compound, system, functional, remark, Bi magnetic moment (Hirshfeld) [μB], net spin moment [μB]
single Bi adatom on a free-standing pristine 1T-ZrS₂ monolayer, in its adsorbed configuration, r2SCAN+rVV10, the spin state depends on the k-mesh, 0.00, 1
single Bi adatom on a free-standing pristine 1T-SnS₂ monolayer, in its adsorbed configuration, r2SCAN+rVV10, the spin state depends on the k-mesh, 0.04, 1